Simulation summary

the cleavage of adsorbed SiH₂Cl₂ to adsorbed SiHCl₂ plus adsorbed H on Ru/Si-terminated CsCl-type RuSi(110) precovered to 3.1 PF₃ per nm² (supercell area of 0.97 nm²) was studied in RPBE//rev-vdW-DF2 (remark: it may split as it lands), where its activation energy (E_a) relative to the adsorbed reactant state equals 0.24 eV. Within r²SCAN+rVV10//rev-vdW-DF2, the reaction Rh(MeCp)(chd)* → Rh(MeCp)* + chd* on Rh(211) precovered with 1.7 (MeCp) per nm² (1.78 nm² cell, chd: 1,3-cyclohexadiene) (remark: the same calculation in rev-vdW-DF2 missed its lab check on clean surfaces' barriers; an adsorbed state may be short-lived; the layer has a lower arrangement that the search missed; DFT didn't follow the whole path; the slab's lower magnetic state isn't used) is found to have an activation energy (E_a) relative to the adsorbed reactant state of 1.43 eV. the surface reaction CNH₂_ads → NH₂_ads + C_ads over Pt(111) was studied in rev-vdW-DF2 (remark: this method missed its lab check), where its activation energy (E_a) relative to the adsorbed reactant state equals 2.07 eV. CH₃CH(CH₃)N* → CH₃C(CH₃)N* + H* on the Al-terminated Ni₂Al₃(101̄1) surface was studied in RPBE//rev-vdW-DF2, where its activation energy (E_a) relative to the adsorbed reactant state equals 0.56 eV.